Simulation summary

* PrP5 (P2_1/m): r2SCAN meta-GGA 11 component of the elastic stiffness tensor in Voigt notation 92.8 GPa, 12 component of the elastic stiffness tensor in Voigt notation 41.1 GPa, 13 component of the elastic stiffness tensor in Voigt notation 39.3 GPa, 22 component of the elastic stiffness tensor in Voigt notation 161 GPa, 23 component of the elastic stiffness tensor in Voigt notation 39.6 GPa, 33 component of the elastic stiffness tensor in Voigt notation 129 GPa
* Na2Hf2ZrS6 (C2/m): r2SCAN meta-GGA interband contribution to ε_2 at 3 eV 7.3, interband contribution to ε_2 at 5 eV 3.4